Computed values

Formula; System; Method; Remark; BE(Xe 3d5/2) relative to E_vac of the surface prior to adsorption (single-line experimental calibration) [eV]
hydroxylated m-HfO2(001) at a bridging OH coverage of 7.6 nm⁻²; Xe atom (no bond to the surface) of reacted XeF2 (split into Xe (with no bond to the surface) and 2 × F (on Hf)), coverage 0.95 × 10¹⁴ cm⁻²; PBEsol ΔSCF on r2SCAN+rVV10 geometries; "its lab check passed, but had no case like this; other products may be lower"; 675.27